Calculated properties

PBEsol+SOC run on CoAg₂Cu₂ (space group #69) finished: density of states within about 0.4 eV of the Fermi level = 0.705 states/eV per atom, largest spin moment on one atom = 1.500 μB, largest orbital moment on one atom, in size = 0.109 μB
optB88-vdW run on beta-MoB2 (space group R-3m) finished: density of states within about 0.4 eV of the Fermi level = 0.302 states/eV per atom
HISS run on Nb₂VAu₂ (space group #139), Ti_V, 1 in 5 finished: density of states within about 0.4 eV of the Fermi level = 0.509 states/eV per atom
DFT-HSE06 run on LaSc₃Zn₄ (space group #123), Mg_Sc (site 2 of 3), 1 in 12 finished: density of states within about 0.4 eV of the Fermi level = 0.614 states/eV per atom
BLYP run on ZrNiCu4 (space group F-43m) finished: density of states within about 0.4 eV of the Fermi level = 0.472 states/eV per atom
r2SCAN+D3(BJ) run on hexagonal niobium diboride, Ga_Nb, 12.5% Ga finished: density of states within about 0.4 eV of the Fermi level = 0.342 states/eV per atom
HSEsol run on Nb₄AlC₂P (space group #187), Hg_Al, 1 in 4 finished: density of states within about 0.4 eV of the Fermi level = 0.307 states/eV per atom
DFT (LDA) run on ZrNbCN (space group #156) finished: density of states within about 0.4 eV of the Fermi level = 0.294 states/eV per atom
TASK run on WReSe4, sheet finished: density of states within about 0.4 eV of the Fermi level = 0.364 states/eV per atom
DFT-HSE06 run on Hf₃AlN (space group #63), Ta_Hf (15-fold site), 1 in 18 finished: density of states within about 0.4 eV of the Fermi level = 0.356 states/eV per atom
DFT-HSE06 run on NbMo₁₅ (space group #221), neutral Nb_Mo (site 2 of 4), 32-atom cell finished: density of states within about 0.4 eV of the Fermi level = 0.413 states/eV per atom
PBEsol+U run on Mg₆CrMnO₈ (space group #123), neutral V_O (next to 4 Mg and 2 Mn), 32-atom cell finished: density of states within about 0.4 eV of the Fermi level = 0.099 states/eV per atom, spin polarisation near the Fermi level = -18.00 %, net spin moment of the cell = 17.55 μB, largest spin moment on one atom = 4.499 μB
DFT-r2SCAN run on Zr₄NiGa (space group #97), neutral V_Ni, 24-atom cell finished: density of states within about 0.4 eV of the Fermi level = 1.043 states/eV per atom
r2SCAN+rVV10 run on Ti (space group P6/mmm) finished: density of states within about 0.4 eV of the Fermi level = 1.019 states/eV per atom
DFT-PBEsol run on Co₃Pd (space group #139), Cu_Co (site 2 of 2), 16.7% Cu finished: density of states within about 0.4 eV of the Fermi level = 1.064 states/eV per atom, spin polarisation near the Fermi level = -68.61 %, net spin moment of the cell = 9.258 μB, largest spin moment on one atom = 1.804 μB
DFT (LDA) run on δ′-dititanium nitride, Si_Ti, 12.5% Si finished: density of states within about 0.4 eV of the Fermi level = 0.524 states/eV per atom